crystal, space group, system, theory, result
PtNi2Al3, P-3m1, "(10-10) slab, 7.2 Å thick film", HISS, vacuum work function 4.57 eV
manganese mononitride, I4/mmm, "point defect Au_Mn, 1/16 substitution", MS-B86bl, N(E) within ~0.4 eV of EF 0.371 states/eV per atom; spin polarization P close to the Fermi level 13.81 %; total magnetization of the cell 3.988 μB; largest atomic spin magnetic moment 3.419 μB
Ba2CdSb2, Cmc21, "(100) slab, 4.9 Å thick film", r²SCAN, CBM depth below vacuum 1.28 eV
LaMn2Al2C, P4/mmm, "neutral Al-on-Mn antisite, 24-atom cell", r²SCAN, maximum host-atom displacement Δr_max 0.143 Å